Simulation summary

uncharged aqueous species [Ni(H₂P₂O₇)(H₂O)₅], octahedral, triplet, ligand bound by 1 phosphoryl O, protonated at phosphoryl O ×2; ligand, in any protonation state: pyrophosphate / B3LYP-D4/C-PCM with no outer waters / bond length from Ni to the ligand's phosphoryl O: 2.057 Å / length of the shortest Ni–OH₂ bond: 2.093 Å / largest Ni–O_w bond distance: 2.102 Å